Simulation summary

compound; theory; remark; 0 K dissociation energy [eV]
the gas-phase dissociation AsOI2⁻ → AsI2 + O⁻; ωB97M-V//ωB97X-D3(BJ); not checked against measurements; 6.01